Computed values

With SCAN, we obtain for PdNiSi2 (space group Pmn21) (+0.5% biaxial strain in the (100) plane) a density of states within about 0.2 eV of the Fermi level of 0.257 states/eV per atom.